DFT results

When a (100)-oriented film of magnesium zinc oxide (MgZn3O4) (thickness ≈ 11 Å, Cu substituted for the outermost Zn) is calculated with PBEsol, the magnetization M is 0.01 μB/atom.